Simulation summary

compound & space group & case & theory & remark & highest Γ-point phonon frequency [1/cm] \\
\hline
hexagonal Zr$_{5}$NbN$_{6}$ & P-6m2, No. 187 & - & SevenNet-l3i5 (machine-learned potential) & without LO-TO splitting & 747 \\
rhombohedral Pb$_{2}$SeBr$_{2}$ & R-3m, No. 166 & - & DFT-LDA & without LO-TO splitting & 146 \\
triclinic Cs$_{3}$RbAs$_{4}$H$_{4}$ & P1, No. 1 & - & DFT (PBEsol) & without LO-TO splitting & 1943 \\
monoclinic Ba$_{2}$YAu$_{5}$S$_{6}$ & C2/m, No. 12 & - & DFT (PBEsol) & without LO-TO splitting & 317 \\
rhombohedral ScGa$_{2}$Al$_{2}$N$_{5}$ & R3m, No. 160 & biaxial ε$_{∥}$ = +0.5%, (0001) plane & hybrid DFT (HSE06) & without LO-TO splitting & 812 \\
antiperovskite La$_{3}$InO & - & [110] axis strained by +2.25%, remaining dimensions unchanged & DFT (PBEsol) & without LO-TO splitting & 347 \\
cubic Mg$_{2}$ScPd & F-43m, No. 216 & - & DFT (PBEsol) & without LO-TO splitting & 292 \\
orthorhombic Ta$_{2}$NbRuN$_{4}$ & Pmm2, No. 25 & - & DFT (PBEsol) & without LO-TO splitting & 630 \\
hexagonal LaZnSi & P6$_{3}$/mmc, No. 194 & - & hybrid DFT (HSE06) & without LO-TO splitting & 327 \\
orthorhombic magnesium metastannate & Cmcm, No. 63 & - & DFT (r2SCAN) & without LO-TO splitting & 683 \\
Sn3ZnO4 & Amm2 & -3% biaxial strain in the (001) plane, other dimensions held & HSE06+D3 & without LO-TO splitting & 584 \\
orthorhombic CaMgSeS & Amm2, No. 38 & [010] axis strained by -3.6%, remaining dimensions unchanged & DFT (r2SCAN) & without LO-TO splitting & 374 \\
tetragonal GeNb$_{2}$GaSb$_{2}$ & P-4m2, No. 115 & - & rev-vdW-DF2 & without LO-TO splitting & 228 \\
TiIrRhPt & Pmmm & +3% uniaxial strain along [100], other dimensions held & PET-OMAD-S (machine-learned potential) & without LO-TO splitting & 201 \\
tetragonal HfAl$_{2}$Mn$_{3}$ & P4/mmm, No. 123 & +5.4% shear, axes [100] and [001] & MACE-MPA-0 (machine-learned potential) & without LO-TO splitting & 272 \\
Ba2YZrO6 & C2/m & -2.4% biaxial strain in the (001) plane & DFT (r2SCAN) & without LO-TO splitting & 738 \\